formula	system	theory	remark	reaction energy for initial slab + free projectile → relaxed slab + outgoing species at rest [eV]
F/Si(100) at a coverage of 13.5 atoms/nm² (starting from the clean p(2×2) buckled-dimer surface)	one impact of a neutral 25 eV Kr atom, incident along the surface normal, aim point 0.1 Å from the topmost Si, trajectory 1.30 Å from one F (0.8 Å above the top) and 1.50 Å from another F (0.6 Å above the top), T = 0 K	RPBE on r2SCAN geometries	not checked against measurements; the slab is thin for this impact; one trajectory, not a mean	3.98